Simulation summary

TlAgMnSnI<sub>6</sub> in R3, rhombohedral; DFT (LDA); largest spin moment on one atom: 4.420 μB
Fe2SnSi in P4/mmm, on the lattice of Fe2GaSi; DFT-PBEsol; bulk modulus: 365 GPa
Y<sub>2</sub>PtZn in P4/mmm, tetragonal; HISS (remark: without LO-TO splitting); highest zone-center phonon: 197 cm⁻¹
Fe in Fm-3m, cubic, +3.6% shear strain between [001] and [110]; DFT-r2SCAN; magnetic moment: 2.5 μB per atom; vs observed: unstrained Fe (bcc ferrite (α)): saturation moment per atom = 2.22 μB
Mn<sub>2</sub>SiSe<sub>4</sub> in I-42m, tetragonal; DFT-HSE06 (remark: doubtful: it includes the strain energy of another functional's geometry); formation energy: -0.8 eV per atom
ZrPt2Ga in P42/mmc; DFT-PBEsol; density of states within about 0.4 eV of the Fermi level: 0.555 states/eV per atom; shear modulus (Hill average): 51.91 GPa; Young's modulus (Hill average): 142.7 GPa; elastic constant C11: 235.7 GPa; elastic constant C12: 190.5 GPa; elastic constant C13: 121.7 GPa
Ga<sub>5</sub>Al<sub>3</sub>Sb<sub>8</sub> in Amm2, orthorhombic; DFT-PBEsol; electron effective mass: 0.03 electron masses
B2 PuTe; SevenNet-l3i5 (machine-learned potential); shear modulus (Hill average): 18.17 GPa; Young's modulus (Hill average): 49.99 GPa; elastic constant C11: 107.7 GPa; elastic constant C12: 46.48 GPa; elastic constant C44: 12.64 GPa; Poisson's ratio (Hill average): 0.375
Ba<sub>4</sub>AsI<sub>5</sub> in Immm, orthorhombic; DFT-PBEsol; volume: 45 Å³ per atom
Ta<sub>3</sub>Nb<sub>2</sub>WC<sub>6</sub> in P3m1, trigonal; SCAN+rVV10 (remark: doubtful: it includes the strain energy of another functional's geometry); formation energy: -0.5 eV per atom
Nb<sub>4</sub>N<sub>3</sub> in Cmmm, orthorhombic; PET-MAD-S 1.6 (machine-learned potential); shear modulus (Hill average): 112.5 GPa; Young's modulus (Hill average): 295.1 GPa; Poisson's ratio (Hill average): 0.311; longitudinal speed of sound in a polycrystal: 7.072 km/s; transverse speed of sound in a polycrystal: 3.702 km/s; elastic Debye temperature: 539.3 K
HfGeO<sub>4</sub> in I4<sub>1</sub>/a, tetragonal; r2SCAN+rVV10; median energy of the optical transitions: 10.11 eV
MoMn<sub>3</sub>Te<sub>8</sub> in R-3m, rhombohedral; PBEsol+DMFT; largest lasting moment of a d shell in the paramagnet: 3.088 μB; largest instantaneous moment of a d shell: 3.324 μB
ZrTi<sub>2</sub>PtSi<sub>4</sub> in Pm, monoclinic, +0.8% biaxial strain in the (001) plane; AM05; density of states within about 0.2 eV of the Fermi level: 0.511 states/eV per atom
C<sub>4</sub>H<sub>7</sub>I<sub>2</sub>NTe<sub>2</sub> in Cc, monoclinic, +3.6% uniaxial strain along [001]; DFT-r2SCAN; volume: 18 Å³ per atom
elpasolite Cs<sub>2</sub>NaScCl<sub>6</sub>, -2% biaxial strain in the (001) plane; rSCAN; energy relative to the unstrained cell: 5.609 meV/atom; mean in-plane stress, positive in tension: -1.236 GPa
C<sub>2</sub>Si<sub>5</sub> in R3m, rhombohedral; DFT-PBEsol; density of states within about 0.4 eV of the Fermi level: 0.264 states/eV per atom
Fr<sub>2</sub>KI<sub>3</sub> in P-3m1, trigonal, P-3m1 order with 17% unlike pairs; DFT-PBEsol; volume: 53 Å³ per atom
MnCdS<sub>2</sub> in P-4m2, tetragonal; r2SCAN+rVV10 (remark: not the ground state); magnetic moment: 1.2 μB per atom
Pb<sub>2</sub>AuO<sub>2</sub>I in R-3m, rhombohedral; DFT-PBEsol; hole mass (harmonic mean over directions): 0.919 m_e; shear modulus (Hill average): 8.20 GPa; Young's modulus (Hill average): 23.42 GPa; elastic constant C11: 65.72 GPa; elastic constant C12: 43.39 GPa
CrS in P6<sub>3</sub>/mmc, hexagonal; PBEsol+DMFT; largest lasting moment of a d shell in the paramagnet: 2.846 μB; largest instantaneous moment of a d shell: 3.216 μB
Nb<sub>4</sub>V<sub>2</sub>Mo<sub>3</sub> in P-3m1, trigonal, +2% biaxial strain in the (0001) plane, other dimensions held; DFT-PBEsol; density of states within about 0.2 eV of the Fermi level: 1.060 states/eV per atom; mean in-plane stress, positive in tension: 8.360 GPa
NiCo<sub>6</sub>Ge in P-6m2, hexagonal, -1.5% biaxial strain in the (0001) plane; DFT-PBEsol; magnetic moment: 1.1 μB per atom
Ba<sub>4</sub>PtSI<sub>2</sub> in P2/m, monoclinic; mBEEF (remark: doubtful: it includes the strain energy of another functional's geometry); formation energy: -1.7 eV per atom